Task: estimate the r2SCAN+U+rVV10 result for scandium vanadium oxide (Sc7V9O24) (space group P1).
Answer: cell volume per atom 11.0 Å³ per atom

Task: estimate the DFT (LDA) result for the (011) surface of Lu2Ni2Al intermetallic (space group Immm) (no spin).
Answer: surface energy per unit area 1.70 J m⁻²

Task: estimate the DFT-r2SCAN result for lanthanum zirconium antimonide (LaZrSb) (space group P4/nmm) (remark: the magnetic order is undecided).
Answer: total magnetic moment per atom 0.22 Bohr magnetons per atom

Task: estimate the DFT-r2SCAN result for yttrium magnesium sulfide (Y2MgS3) (space group P-3m1).
Answer: total magnetic moment per atom 0.00 Bohr magnetons per atom

Q: What does DFT-r2SCAN give for the (0001) surface of Ba3Si6O9N4 (space group P3)?
A: The surface energy per unit area is 1.03 J m⁻².

Q: What does B3LYP give for Ba8Sr7Bi8In8RhO48 (space group P1)?
A: The total magnetic moment per atom is 0.00 Bohr magnetons per atom.

Task: estimate the r2SCAN+rVV10 result for CsCl-type CaHg.
Answer: ΔHf -0.61 eV atom⁻¹
In the lab, CaHg (Pm-3m) shows a formation enthalpy of -114 kJ/mol (298 K, Knudsen effusion mass spectrometry).

Task: estimate the DFT-r2SCAN result for the (11-1) surface of Ga2Ge2O7 (space group C2/c).
Answer: E_vac − E_VBM 8.32 eV